Computed values

one Sb atom on a free-standing 1H-MoTe₂ sheet with an isolated Mo vacancy, adsorption site, 62-atom periodic sheet / HSE06+rVV10 on r2SCAN+rVV10 geometries / E_HOMO vs. vacuum level on the side with the atom: -4.99 eV / lowest unoccupied level relative to vacuum on the atom side: -4.18 eV
one Pb atom on suspended single-layer 1H-MoTe₂ with one O substituting for Te on the upper side, adsorbed state reached from the upper face, periodic substrate layer of 63 atoms / HSE06+rVV10 on r2SCAN+rVV10 geometries / E_HOMO vs. vacuum level on the side with the atom: -4.18 eV / lowest unoccupied level relative to vacuum on the atom side: -3.64 eV
one Ca atom on free-standing pristine monolayer 1T-ZrS2, where it lands, in a periodic sheet of 48 atoms / HSE06+rVV10 on r2SCAN+rVV10 geometries (remark: the spin state depends on the k-mesh) / E_HOMO vs. vacuum level on the side with the atom: -4.22 eV / lowest unoccupied level relative to vacuum on the atom side: -3.96 eV
one Pb atom on a free-standing 1H-MoSe₂ monolayer with an Se tetravacancy, two adjacent sites vacant in both the top and bottom faces, adsorption site, 77-atom periodic sheet / HSE06+rVV10 on r2SCAN+rVV10 geometries / E_HOMO vs. vacuum level on the side with the atom: -5.55 eV / lowest unoccupied level relative to vacuum on the atom side: -4.38 eV
one Nb atom on suspended single-layer 1H-MoTe₂ with one O substituting for Te on the upper side, adsorbed state reached from the upper face, periodic substrate layer of 63 atoms / HSE06+rVV10 on r2SCAN+rVV10 geometries / E_HOMO vs. vacuum level on the side with the atom: -4.51 eV / lowest unoccupied level relative to vacuum on the atom side: -3.68 eV
one Ga atom on suspended single-layer 1H-WSe₂ with one O substituting for Se on the upper side, adsorbed state reached from the upper face, periodic substrate layer of 81 atoms / r2SCAN+rVV10 (remark: the spin state depends on the k-mesh) / E_HOMO vs. vacuum level on the side with the atom: -3.66 eV / lowest unoccupied level relative to vacuum on the atom side: -3.58 eV
single V atom on unsupported 1H-phase MoSe₂ monolayer with a Mo vacancy and three of the Se atoms bonded to it also missing, cut from the upper face, adsorbed state reached from the upper face, periodic substrate layer of 77 atoms / HSE06+rVV10 on r2SCAN+rVV10 geometries / E_HOMO vs. vacuum level on the side with the atom: -5.70 eV / lowest unoccupied level relative to vacuum on the atom side: -4.62 eV
In on free-standing pristine 1L 1H-MoS₂ under +2% biaxial strain (tensile), adsorption site, 81-atom periodic sheet / HSE06+rVV10 on r2SCAN+rVV10 geometries (remark: the spin state depends on the k-mesh) / E_HOMO vs. vacuum level on the side with the atom: -4.47 eV / lowest unoccupied level relative to vacuum on the atom side: -4.15 eV